Computed values

| crystal | case | method | remark | result |
|---|---|---|---|---|
| I adsorbed on clean Si(111)-2×2 (adatom and rest-atom structure), 5.2 atoms/nm² | 1.53 nm² cell | r²SCAN+rVV10 | a rebuilt layer, which a real surface needn't reach; from a provisional projection | avg. ICOHP (Si–Si back bonds, intact), before modification, surface Si binding 1 added I -4.93 eV; avg. ICOHP (Si–Si back bonds, intact), after modification, surface Si bound to 1 added I -5.08 eV |
| reorganized amorphous SiO₂ surface with free OH sites after HCl adsorption to a coverage of 2.8 nm⁻² | 1.45 nm² cell | r²SCAN+rVV10 | a rebuilt layer, which a real surface needn't reach; from a provisional projection; one patch of a glass that a learned potential made | ICOHP_avg,before of retained O–Si back bonds for surface O that ends up bonded to 1 added H -8.93 eV; mean ICOHP of the intact O–Si back bonds after modification, for surface O bonded to 1 added H -9.33 eV |